Calculated properties

Formula, Space group, Method, Transport spin polarization [%]
titanium monofluoride, P3m1, r2SCAN+U+rVV10, 7
Am2ZrTiO6, I4/m, r2SCAN+U, 100
K3CaPu2O6, C2/m, r2SCAN+U, 100
Sr2CoScAsO3, P4/nmm, r²SCAN, 45
TaV2Se2S4, P3m1, r2SCAN+rVV10, -18
Ba3EuRu2O9, P6_3/mmc, r²SCAN, 17
YAg2F6, Immm, r²SCAN, -100
Sc3Br7Cl, Cm, r2SCAN+rVV10, 100
Na2Ni2USe4, P-1, r²SCAN, 100
LiTiVSe4, Cm, r²SCAN, 96
Cs2BaZn3F12, R-3m, r²SCAN, -100
Cs3Mn2I8, R-3m, r2SCAN+U+rVV10, 100
NbVSe5, P2_1/m, r2SCAN+rVV10, 11
Ba5Bi2P, C2/c, r2SCAN+rVV10, -78
Cu3Nb(PO4)4, Pm, r²SCAN, -100
CsNiPaSe3, P21/m, r2SCAN+rVV10, -46
lanthanum cobalt oxyphosphide, P4/nmm, r²SCAN, 43
Sr11Mg2Si10, C2/m, r²SCAN, -3
Rb3CaCe3Se8, R-3m, r2SCAN+rVV10, 100
K2Pa2PuSe6, C2/m, r2SCAN+rVV10, 100
Tl3U3ZrS8, R-3m, r2SCAN+rVV10, 99
CsCr3F9, P6/mmm, r2SCAN+U, 100
Fr2U3S6, C2/m, r2SCAN+rVV10, 100
AgCr(PO4)2, P-1, r2SCAN+U, 13
CuMn3Fe8O16, R3m, r2SCAN+U, 98
PuZrN2Te, P2_1/m, r²SCAN, 100
RbFeUS3, Cmcm, r²SCAN, -100